Compound  Space group  System  Functional  Workfunction [eV]
Ti2Nb3Mo4  P-3m1  (10-10) surface plane  r2SCAN+rVV10  3.90
Tm2CdPb3  Cmmm  (1 1 1) surface plane  r²SCAN  3.81
Sc3GeS2  Immm  (105) surface  r²SCAN  3.19
AlTi2V2N3  P63/mmc  (10-10) surface  r²SCAN  3.47
Sr3Bi2O  Cmcm  (110) surface  r2SCAN+rVV10  3.70
Pd2InAl  P4/mmm  (001) surface  r²SCAN  3.81
Rb2HgAsI6  Fm-3m  (211) surface  r2SCAN+rVV10  5.07
Pr3AsSe2  Immm  (1 0 3) surface plane  r²SCAN  2.73
Fe2Pd5  C2/c  (1 1 -3) surface plane  r²SCAN  4.71
Pd3Ag6Au2  P-1  (-2 1 1) surface plane  r²SCAN  4.73
Zr5In2C3  R-3m  (01-18) surface plane  r²SCAN  3.24
cherepanovite (rhodium monoarsenide)  -  (1 0 1) surface plane  PBEsol  5.05
W3Ge4  I4/mmm  (1 1 4) surface plane  r²SCAN  4.91
Bi2In2Te5  P-3m1  (0001) surface plane  r2SCAN+rVV10  5.02
Sc5SbSe4  Immm  (010) surface  r²SCAN  3.01
Ra2Ge  Pnma  (0 1 0) surface plane  r²SCAN  2.16